Simulation summary

We ran HSE06 on an added Sn atom (bonded to 6 O at 1.98 to 2.21 Å; 2.7 Å into the amorphous InGaZnO4 from the interface) at Sn on Ga's site with added H (charge +2; 2.0 Å into the amorphous InGaZnO4 from the interface) in a stack of amorphous InGaZnO4 with an amorphous Al2O3 overlayer (remark: one small model of the interface; includes a wider rearrangement of the stack) and found that its q_IAO(Sn) in the ground state is 1.72 e.

When the etch step (*Si)2(*SiH)SiH + F2(g) → (*Si)(*SiH)SiHF + *SiF (F2 breaking the Si-Si back bond; doped with P; P in place of a subsurface Si, two bonds from the site) on (2×1)-reconstructed Si(100) surface with each dimer atom capped by a single H (1.18 nm² slab model) is calculated with rev-vdW-DF2//r²SCAN+rVV10 (remark: not checked against measurements; a state is metallic, and so sensitive to the k-mesh), the ΔE_rxn (separated reactants → product, best site found) is -6.59 eV.

When zinc oxide (ZnO) [P63mc] (wurtzite, equibiaxial tensile strain in the (10-10) plane, out-of-plane stress relaxed) is calculated with PBEsol, the average biaxial true stress at 0.8% equibiaxial strain is 1.48 GPa, the average biaxial true stress at 2% equibiaxial strain is 3.78 GPa, the average biaxial true stress at 4% equibiaxial strain is 7.63 GPa, the average biaxial true stress at 6% equibiaxial strain is 11.3 GPa, the average biaxial true stress at 8% equibiaxial strain is 14.8 GPa and the average biaxial true stress at 10% equibiaxial strain is 17.8 GPa.

We ran r²SCAN on a Ga atom (bonded to 4 O; 3.81 Å from the defect) at an O vacancy holding one H (charge -1; as H on metal; the missing O was bonded to 1 In and 2 Ga; nearest metals Ga at 1.7 Å, In at 2.0 Å, Ga at 3.0 Å, Ga at 3.5 Å and Ga at 3.5 Å) in amorphous InGaO_x (In/Ga = 1/1) (remark: such values missed their lab check; a learned potential made the glass; it may ionize in a larger cell; metals trap two of the electrons, and in HSE06 such forms are almost never as stable as charge +1; includes a lasting rearrangement of the glass) and found that its gallium-71 quadrupolar coupling C_Q is -22.7 MHz and its quadrupolar asymmetry parameter ηQ is 0.65.

When gaseous Si(O)HBr (name: bromohydridooxosilicon) is calculated with G0W0@ωB97X-D3(BJ)//ωB97X-D3(BJ) (remark: not checked against measurements), the binding energy of the occupied level numbered 8 from the HOMO, degenerate sets counted once is 25.4 eV and the binding energy of the occupied level numbered 9 from the HOMO, degenerate sets counted once is 29.0 eV.

When HfO2 (polar orthorhombic Pca2₁) doped with Ho on 18.8% of the cation sublattice and charge-balanced by vacancies on 4.69% of O sites (fully relaxed (zero stress), one Hf26Ho6O61 SQS realization, single ferroelectric domain, Voigt axes 1 ∥ long lattice vector and 3 ∥ P counted from fluorite) is calculated with PBEsol (remark: not checked against measurements; the polar phase is strongly distorted), the piezoelectric tensor component e33 is 0.06 C/m², the piezoelectric tensor component e31 is 1.15 C/m², the piezoelectric tensor component e32 is 0.25 C/m², the piezoelectric tensor component e15 is 0.34 C/m² and the piezoelectric tensor component e24 is 0.73 C/m².

When held-flat layered hexagonal Al0.75Sc0.25N with P on the anion site at 2.08% occupancy (cell and ions relaxed to zero stress, single Al36Sc12PN47 SQS cell) is calculated with LDA (remark: not checked against measurements), the lattice parameter a is 3.384 Å and the lattice parameter c is 4.250 Å.

When a gold dopant on a boron site (Au_B) in titanium diboride (TiB2) [P6/mmm] is calculated with r²SCAN (remark: not checked against measurements; may not be converged with the cell's size), the heat of solution of gold (references: bulk Au and bulk B) is 6.88 eV.

We ran transition-state theory on r²SCAN+rVV10 on the etch step (*N)2(*NH)SiF + HF(g) → (*N)2SiF2···*NH2 (HF adding across the Si-N back bond (to *NH), with a neighbouring group of the surface as the proton's relay) on OH/NH-terminated β-Si3N4(0001) (6.0 OH/nm², 6.0 NH/nm²) (1.50 nm² slab model) (remark: this method missed its lab check on barriers; the surface is metastable, as it has a lower form) and found that its common logarithm of the rate coefficient in s⁻¹ for crossing the barrier from the adsorbed state at 25 °C is -8.9, its common logarithm of the rate coefficient in s⁻¹ for crossing the barrier from the adsorbed state at 250 °C is 0.0 and its common logarithm of the rate coefficient in s⁻¹ for crossing the barrier from the adsorbed state at 600 °C is 4.7.

We ran PBEsol ΔSCF on r²SCAN+rVV10 geometries on a surface Mo atom (bonded to O and 10 Mo, and to N of the adsorbate; 1.1 Å below the adsorbate-free surface's top heavy atom; one of 2 alike) beside reacted Zr(NEtMe)4 (split into C9H24N3Zr (on Mo and O) and C3H8N (on Mo)) on 0.5 ML O(3-fold hollow)/Mo(110)-(2×1) (adsorbed at a surface density of 0.55 × 10¹⁴ per cm²) (remark: its lab check passed, but had no case like this; other products may be lower) and found that its EB(Mo 3d5/2) (EF = 0, calibrated to one experimental line) is 227.97 eV and its XPS chemical shift of Mo 3d5/2 from the substrate component is 0.07 eV.

When P on In's site next to P on In's site in zinc-blende InP [F-43m] (in its lowest form at each charge) is calculated with r²SCAN, the trap level Et − Ev (2+/0) is 0.87 eV, the pressure coefficient of the (+2/0) transition level relative to the valence band maximum is 8 meV/GPa and the linear pressure coefficient of E_CBM − ε(+2/0) is 77 meV/GPa.

When the aqueous reaction H2O2 + H16GeOSi9 (SMILES O[Si]12[SiH2][SiH]3[SiH2][SiH]([SiH2][SiH]([SiH2]3)[GeH2]1)[SiH2]2) → H2O + H16GeO2Si9 (SMILES O[Si]12[O][GeH2][SiH]3[SiH2][SiH]([SiH2][SiH]([SiH2]3)[SiH2]1)[SiH2]2) (undissociated molecules at 1 mol/L in pure water, no explicit solvent) is calculated with ωB97M-V/SMD//B3LYP-D4 (remark: checked against only a few measurements), the change in Gibbs energy on reaction at 25 °C is -426.1 kJ/mol and the electronic reaction energy ΔE is -442.0 kJ/mol.

When cubic SrTiO3 (Pm-3m) with F/(F+O) = 2.08% (1.0×10²¹ cm⁻³) (neutral dopants in a periodic supercell, undoped r2SCAN lattice parameters, without SOC) is calculated with HSE06 on r²SCAN geometries (remark: not checked against measurements; forms that distort the whole host were lower), the shift of the lowest VBM sublevel (doped − undoped) is -0.238 eV, the lowest-sublevel spectral weight of the split valence band edge Ev is 16 %, the energy shift upon doping of the second-lowest component of the split valence band maximum is -0.056 eV, the VBM spectral weight (second split component from the bottom) is 49 %, the doping-induced shift of the third-lowest split valence band edge level is 0.006 eV and the spectral weight of level 3 (third-lowest in energy) of the split valence band edge is 33 %.

We ran HSE06 on r²SCAN geometries on a Ga atom (bonded to 5 O; to 4 O without the defect; 2.51 Å from the defect) at interstitial H (charge -1; as a hydroxyl; nearest metals Ga at 2.5 Å, Ga at 2.5 Å, Ga at 2.5 Å, Ga at 2.6 Å and In at 2.8 Å) in amorphous InGaO_x (In/Ga = 1/2) (remark: such values missed their lab check; a learned potential made the glass; metals trap two of the electrons, and in HSE06 such forms are almost never as stable as charge +1; includes a lasting rearrangement of the glass) and found that its gallium-71 quadrupolar coupling C_Q is 22.8 MHz.

When the transition state of the gas-phase ligand exchange Ta(N(CH3)2)5 + SiH2Cl2 → Ta(N(CH3)2)4Cl + SiH2ClN(CH3)2 (reaction step 1 of 2 on the singlet potential energy surface) is calculated with ωB97X-D3(BJ), the r(Ta–N) of the scissile bond is 2.13 Å, the Mayer bond order of the reaction's scissile Ta–N bond is 0.76, the r(Si–Cl) of the scissile bond is 2.06 Å, the Mayer bond order of the reaction's scissile Si–Cl bond is 1.03, the separation of the tantalum and chlorine atoms between which the reaction forms a bond is 3.07 Å and the Ta-Cl Mayer bond order (bond formed by the reaction) is 0.23.

We ran ωB97M-V//r²SCAN+rVV10 on the reaction O-H* + O-Zr(NMe2)3* → (O)2Zr(NMe2)2* + HNMe2 (later ligand exchange; following O-H* + Zr(NMe2)4 → O-Zr(NMe2)3* + HNMe2; the grafted Zr is bonded to two O of the surface) on hydroxylated monoclinic-phase HfO2 (-111), OH site density 2.3 per nm² terminal plus 2.3 per nm² bridging (lateral cell area of 1.31 nm²) (remark: not checked against measurements) and found that its energy change of reaction to the separated products at the most favorable site identified is 1.14 eV.

We ran HSE06 on a pair made of an aluminum dopant on a silicon site and an interstitial oxygen atom (Al_Si–O_i) in 4H-silicon carbide (minimum-energy configuration at every charge state) (remark: not checked against measurements) and found that its (+1/0) charge transition level above the VBM at -1.5% hydrostatic volume change is 0.278 eV, its (+1/0) charge transition level above the VBM at +1.5% hydrostatic volume change is 0.261 eV, its ε(+1/0) − E_VBM at -2% biaxial (001) strain is 0.172 eV, its ε(+1/0) − E_VBM at +2% biaxial (001) strain is 0.150 eV, its thermodynamic transition level (+1/0) relative to the valence band maximum, uniaxial stress along [100] giving -1% strain, energetically preferred orientation is 0.189 eV and its thermodynamic transition level (+1/0) relative to the valence band maximum, uniaxial stress along [100] giving +1% strain, energetically preferred orientation is 0.225 eV.

We ran r²SCAN on HSE06 geometries on a pair made of a hafnium dopant on an aluminum site and a zirconium dopant on an aluminum site (Hf_Al–Zr_Al) in wurtzite aluminum nitride [P63mc] (charge 0, spin 1, about Cs symmetry, nucleus: Al with 4 N at 1.82 to 1.90 Å, 3.22 Å from the atom with the most spin, mean of 2 alike) (remark: the ground state is unsure) and found that its ²⁷Al CQ is 2.89 MHz and its net unpaired spin inside the atomic Voronoi polyhedron is 0.014 electrons.

When the wet-etch step in which aqueous OH⁻ breaks the Si-O bond of the SiO2 cluster model SiF3-OSi(OH)3 (microsolvated by 4 extra waters, 1 mol/L etchant, associative route) is calculated with LC-ωPBE-D3(BJ)/SMD//B3LYP-D4 (remark: this method missed its lab check; the vibrations don't confirm a saddle), the first transition-state free energy referenced to the reactants at infinite separation (silicon–oxygen bond formation, 25 °C) is -16.4 kJ/mol.

When the band of the O-H stretch of weakly hydrogen-bonded OH bonded to Si (one mode per cell) at the reacting site after the step O-Mo(NMe2)3* → O-MoH(NMe2)2* + MeN=CH2 (earlier: Mo(NMe2)4 binds at O-H and loses NMe2 as HNMe2) on alpha-cristobalite SiO2 (101) surface carrying 4.9 × 10¹⁴ single silanols/cm² (A_cell = 1.6 nm²) is calculated with PBEsol (remark: the product may have lower forms), the average bond length for the stretching mode is 1.006 Å.

We ran HSE06 on r²SCAN geometries on an O atom (bonded to 2 Ga and 1 Zn at 1.83 to 1.88 Å) in amorphous GaZnO_x (Ga/Zn = 1/2) (defect-free, melt-quenched sample 5) (remark: such values missed their lab check; a learned potential made the glass) and found that its ¹⁷O NMR quadrupolar coupling parameter C_Q is 6.02 MHz.

When SiCl2I on (010)-oriented NiSi with a mixed Ni/Si terminating layer (crystal axes chosen so that b < a < c) is calculated with optB88-vdW//rev-vdW-DF2 (remark: the same calculation in rev-vdW-DF2 missed its lab check), the reaction energy of formation from gaseous HCl, SiH4, HI and H2 is -3.72 eV.

When the band of the skeletal bend at N bonded to two C and two Zr (mixed with the rock of CH3 bonded to N; the higher in wavenumber of 2 such; one mode per cell) at the reacting site after the step SiMe3(NMe2) → SiMe3* + NMe2* on bare m-ZrO2(-111) (A_cell = 1.3 nm²) is calculated with PBEsol (remark: not checked against measurements; the product may have lower forms), the IR band intensity per simulation cell (electric field along the surface normal) is 2.2 km/mol.

We ran r²SCAN on an interstitial palladium atom (Pd_i) in magnesium aluminate spinel (remark: the spin is unsure; a lower state may be missing) and found that its N_unpaired (q = +3) is 1, its N_unpaired (q = +2) is 2, its N_unpaired (q = +1) is 1, its N_unpaired (q = 0) is 0.0, its N_unpaired (q = -2) is 0.0 and its μ_Pd in the PAW sphere at defect charge state q = +3 is 0.62 μ_B.